Task: estimate the HSE06 hybrid DFT result for MgPb$_2$Zn$_3$Te$_6$ [P3m1, #156].
Answer: computed bandgap 1.38 eV

Q: What does r2SCAN meta-GGA give for MoCo3Pt4 [I4/mmm]?
A: The ΔH$_f$ is -0.17 eV per atom.

Q: What does HSE06 hybrid DFT give for RaSb$_2$O$_6$ [P-31m, #162] (-1.5% biaxial strain parallel to (0001))?
A: The out-of-plane strain ε$_⊥$ for the (0001) orientation is 1.304 %.

Q: What does r2SCAN+rVV10 give for ordered HfS$_{0.5}$Te$_{1.5}$ [P-3m1, #164]?
A: The volume per atom is 29.2 Å³ per atom.

Task: estimate the PET-OMat-S (machine-learned potential) result for Y3P2Bi [P-3m1] (remark: without LO-TO splitting).
Answer: top zone-centre optical mode 293 1/cm

Task: estimate the SevenNet-0 (machine-learned potential) result for TaMoCN [P3m1, #156] (+0.5% biaxial strain parallel to (0001)).
Answer: strain-induced change in total energy 0.742 meV atom⁻¹ and mean in-plane stress σ$_∥$ (positive = tensile) 2.165 GPa

Q: What does DFT (PBEsol) give for SrPdZnAsSb [P4/nmm, #129] (remark: without LO-TO splitting)?
A: The top zone-centre optical mode is 198 1/cm.

Q: What does r2SCAN+rVV10 give for C5FeO5 [C2/c] (+1.2% biaxial strain in the (100) plane)?
A: The strain-induced change in total energy is 0.306 meV atom⁻¹ and the mean in-plane stress σ$_∥$ (positive = tensile) is 0.256 GPa.